Calculated properties

CaIn in Pm-3m by PET-OMat-S (machine-learned potential) → second-order elastic constant C11 28.07 GPa, second-order elastic constant C12 34.44 GPa, second-order elastic constant C44 34.09 GPa